First-principles data

r²SCAN predicts that BaBe<sub>2</sub>N<sub>2</sub> [I4/mcm] has a band gap pressure coefficient of 13.0 meV/GPa, a calculated volumetric deformation potential of the energy gap of -1.27 eV, a calculated slope of the minimum direct gap vs. ln(V/V<sub>0</sub>) of -1.52 eV and a bulk modulus of 97.5 GPa.

r²SCAN gives InZr2(PO4)3 [R-3c] a band gap pressure coefficient of 7.8 meV/GPa, a calculated volumetric deformation potential of the energy gap of -0.97 eV, a calculated slope of the minimum direct gap vs. ln(V/V<sub>0</sub>) of -1.13 eV and a bulk modulus of 126 GPa.

r²SCAN predicts that KCO2N5 [P21/c] has a band gap pressure coefficient of -62.0 meV/GPa, a calculated volumetric deformation potential of the energy gap of 0.83 eV, a calculated slope of the minimum direct gap vs. ln(V/V<sub>0</sub>) of 0.87 eV and a bulk modulus of 13.4 GPa.

r²SCAN predicts that Na<sub>2</sub>BaSi<sub>2</sub>O<sub>6</sub> [P2<sub>1</sub>] has a band gap pressure coefficient of 76.1 meV/GPa, a calculated volumetric deformation potential of the energy gap of -4.66 eV, a calculated slope of the minimum direct gap vs. ln(V/V<sub>0</sub>) of -4.73 eV and a bulk modulus of 61.2 GPa.

r²SCAN gives Sr<sub>2</sub>Sb<sub>2</sub>O<sub>5</sub> [Pnma] a band gap pressure coefficient of -36.0 meV/GPa, a calculated volumetric deformation potential of the energy gap of 1.60 eV, a calculated slope of the minimum direct gap vs. ln(V/V<sub>0</sub>) of 1.48 eV and a bulk modulus of 44.3 GPa.

r2SCAN+rVV10 predicts that Ba<sub>2</sub>ThMg<sub>2</sub>Bi<sub>4</sub> [C2/m] has a band gap pressure coefficient of -58.1 meV/GPa, a calculated volumetric deformation potential of the energy gap of 2.29 eV, a calculated slope of the minimum direct gap vs. ln(V/V<sub>0</sub>) of 2.25 eV and a bulk modulus of 39.4 GPa.

r2SCAN+rVV10 gives C9H8N2S [P43] a band gap pressure coefficient of -64.2 meV/GPa, a calculated volumetric deformation potential of the energy gap of 0.83 eV, a calculated slope of the minimum direct gap vs. ln(V/V<sub>0</sub>) of 0.96 eV and a bulk modulus of 12.9 GPa.

r2SCAN+rVV10 predicts that Ba<sub>3</sub>P<sub>4</sub> [Fdd2] has a band gap pressure coefficient of -24.2 meV/GPa, a calculated volumetric deformation potential of the energy gap of 0.96 eV, a calculated slope of the minimum direct gap vs. ln(V/V<sub>0</sub>) of 0.96 eV and a bulk modulus of 39.5 GPa.

r²SCAN predicts that Sr<sub>3</sub>RuN<sub>3</sub> [Cmcm] has a band gap pressure coefficient of -17.3 meV/GPa, a calculated volumetric deformation potential of the energy gap of 1.36 eV, a calculated slope of the minimum direct gap vs. ln(V/V<sub>0</sub>) of 1.24 eV, a logarithmic volume derivative of the magnetic moment of 0.50 and a bulk modulus of 78.8 GPa.

r²SCAN predicts that NbBaF₆ [P1̄] has a band gap pressure coefficient of -30.4 meV/GPa, a calculated volumetric deformation potential of the energy gap of 1.24 eV, a calculated slope of the minimum direct gap vs. ln(V/V<sub>0</sub>) of 1.15 eV, a logarithmic volume derivative of the magnetic moment of 0.02 and a bulk modulus of 40.7 GPa.

r2SCAN+rVV10 predicts that Na<sub>2</sub>Tl<sub>2</sub>P<sub>2</sub>S<sub>6</sub> [C2/m] has a band gap pressure coefficient of -45.3 meV/GPa, a calculated volumetric deformation potential of the energy gap of 1.10 eV, a calculated slope of the minimum direct gap vs. ln(V/V<sub>0</sub>) of -1.47 eV and a bulk modulus of 24.3 GPa.

r²SCAN predicts that cesium hexafluoroplatinate(IV) [Fm-3m] has a band gap pressure coefficient of -23.0 meV/GPa, a calculated volumetric deformation potential of the energy gap of 0.40 eV, a calculated slope of the minimum direct gap vs. ln(V/V<sub>0</sub>) of 0.24 eV and a bulk modulus of 17.2 GPa.

r2SCAN+rVV10 gives Mn<sub>2</sub>GeSe<sub>4</sub> [I-4] a band gap pressure coefficient of -32.5 meV/GPa, a calculated volumetric deformation potential of the energy gap of 1.25 eV, a calculated slope of the minimum direct gap vs. ln(V/V<sub>0</sub>) of -0.62 eV, a logarithmic volume derivative of the magnetic moment of 0.15 and a bulk modulus of 38.5 GPa.

r2SCAN+rVV10 predicts that C<sub>9</sub>H<sub>7</sub>N<sub>5</sub> [P-1] has a band gap pressure coefficient of -117 meV/GPa, a calculated volumetric deformation potential of the energy gap of 1.48 eV, a calculated slope of the minimum direct gap vs. ln(V/V<sub>0</sub>) of 1.73 eV and a bulk modulus of 12.6 GPa.

r2SCAN+U predicts that Co2Ge3O8 [C2/m] has a band gap pressure coefficient of 28.4 meV/GPa, a calculated volumetric deformation potential of the energy gap of -4.68 eV, a calculated slope of the minimum direct gap vs. ln(V/V<sub>0</sub>) of -4.68 eV, a logarithmic volume derivative of the magnetic moment of 0.02 and a bulk modulus of 164 GPa.

r2SCAN+rVV10 gives ScAgCaTe₃ [C2/m] a band gap pressure coefficient of -47.8 meV/GPa, a calculated volumetric deformation potential of the energy gap of 2.34 eV, a calculated slope of the minimum direct gap vs. ln(V/V<sub>0</sub>) of 1.76 eV and a bulk modulus of 48.9 GPa.

r²SCAN gives Mg<sub>6</sub>SnO<sub>8</sub> [Fm-3m] a band gap pressure coefficient of 43.5 meV/GPa, a calculated volumetric deformation potential of the energy gap of -6.05 eV, a calculated slope of the minimum direct gap vs. ln(V/V<sub>0</sub>) of -6.06 eV and a bulk modulus of 139 GPa.

r2SCAN+rVV10 predicts that In<sub>7</sub>Se<sub>10</sub> [R32] has a band gap pressure coefficient of -2.4 meV/GPa, a calculated volumetric deformation potential of the energy gap of 0.05 eV, a calculated slope of the minimum direct gap vs. ln(V/V<sub>0</sub>) of 0.11 eV and a bulk modulus of 21.4 GPa.

r2SCAN+rVV10 predicts that AgMg<sub>2</sub>AlTe<sub>4</sub> [I-42m] has a band gap pressure coefficient of 89.9 meV/GPa, a calculated volumetric deformation potential of the energy gap of -3.90 eV, a calculated slope of the minimum direct gap vs. ln(V/V<sub>0</sub>) of -3.90 eV and a bulk modulus of 43.4 GPa.

r2SCAN+rVV10 gives InSb<sub>3</sub>Se<sub>6</sub> [P2<sub>1</sub>/m] a band gap pressure coefficient of 7.3 meV/GPa, a calculated volumetric deformation potential of the energy gap of -0.18 eV, a calculated slope of the minimum direct gap vs. ln(V/V<sub>0</sub>) of -0.18 eV and a bulk modulus of 25.1 GPa.

r²SCAN predicts that InTaO<sub>3</sub> [C2/m] has a band gap pressure coefficient of -208 meV/GPa, a calculated volumetric deformation potential of the energy gap of 5.02 eV, a calculated slope of the minimum direct gap vs. ln(V/V<sub>0</sub>) of 5.05 eV and a bulk modulus of 24.1 GPa.

r2SCAN+U gives Ba<sub>2</sub>YFe<sub>3</sub>O<sub>8</sub> [P4/mmm] a band gap pressure coefficient of -40.4 meV/GPa, a calculated volumetric deformation potential of the energy gap of 5.63 eV, a calculated slope of the minimum direct gap vs. ln(V/V<sub>0</sub>) of 4.45 eV, a logarithmic volume derivative of the magnetic moment of 0.12 and a bulk modulus of 139 GPa.

r²SCAN predicts that glaserite-type Tl2MoO4 [P-3m1] has a band gap pressure coefficient of -187 meV/GPa, a calculated volumetric deformation potential of the energy gap of 5.15 eV, a calculated slope of the minimum direct gap vs. ln(V/V<sub>0</sub>) of 4.37 eV and a bulk modulus of 27.5 GPa.

r2SCAN+rVV10 gives C<sub>12</sub>H<sub>8</sub>CdN<sub>4</sub>O<sub>2</sub> [P2<sub>1</sub>/c] a band gap pressure coefficient of -100 meV/GPa, a calculated volumetric deformation potential of the energy gap of 0.80 eV, a calculated slope of the minimum direct gap vs. ln(V/V<sub>0</sub>) of 0.90 eV and a bulk modulus of 8.0 GPa.

r2SCAN+rVV10 predicts that AgHgBr<sub>3</sub> [Cmc2<sub>1</sub>] has a band gap pressure coefficient of -126 meV/GPa, a calculated volumetric deformation potential of the energy gap of 2.34 eV, a calculated slope of the minimum direct gap vs. ln(V/V<sub>0</sub>) of 2.34 eV and a bulk modulus of 18.6 GPa.

r2SCAN+rVV10 predicts that (NH<sub>4</sub>)<sub>2</sub>Cu<sub>3</sub>(PO<sub>3</sub>F)<sub>4</sub> [P2<sub>1</sub>/c] has a band gap pressure coefficient of 4.2 meV/GPa, a calculated volumetric deformation potential of the energy gap of -0.16 eV, a calculated slope of the minimum direct gap vs. ln(V/V<sub>0</sub>) of -0.20 eV, a logarithmic volume derivative of the magnetic moment of 0.00 and a bulk modulus of 38.7 GPa.

r²SCAN predicts that Sr2RhNbO6 [Fm-3m] has a band gap pressure coefficient of 21.1 meV/GPa, a calculated volumetric deformation potential of the energy gap of -3.92 eV, a calculated slope of the minimum direct gap vs. ln(V/V<sub>0</sub>) of -3.99 eV and a bulk modulus of 186 GPa.

r²SCAN predicts that Ti2Ni2InSb [I-42d] has a band gap pressure coefficient of 3.9 meV/GPa, a calculated volumetric deformation potential of the energy gap of -0.53 eV, a calculated slope of the minimum direct gap vs. ln(V/V<sub>0</sub>) of -0.53 eV and a bulk modulus of 134 GPa.

r2SCAN+rVV10 predicts that YInSeS [P-6m2] has a band gap pressure coefficient of -50.0 meV/GPa, a calculated volumetric deformation potential of the energy gap of 2.27 eV and a bulk modulus of 45.5 GPa.

r²SCAN gives Sr2ZnTeO6 [C2/m] a band gap pressure coefficient of 51.9 meV/GPa, a calculated volumetric deformation potential of the energy gap of -7.31 eV, a calculated slope of the minimum direct gap vs. ln(V/V<sub>0</sub>) of -7.26 eV and a bulk modulus of 141 GPa.

r2SCAN+rVV10 gives C<sub>12</sub>H<sub>34</sub>Cl<sub>2</sub>N<sub>4</sub>O<sub>2</sub>P<sub>2</sub>Pt [P-1] a band gap pressure coefficient of -150 meV/GPa, a calculated volumetric deformation potential of the energy gap of 1.82 eV, a calculated slope of the minimum direct gap vs. ln(V/V<sub>0</sub>) of 1.70 eV and a bulk modulus of 12.1 GPa.

r²SCAN gives AgTeO2(NO3) [Pbcn] a band gap pressure coefficient of -0.5 meV/GPa, a calculated volumetric deformation potential of the energy gap of 0.02 eV, a calculated slope of the minimum direct gap vs. ln(V/V<sub>0</sub>) of -0.22 eV and a bulk modulus of 48.1 GPa.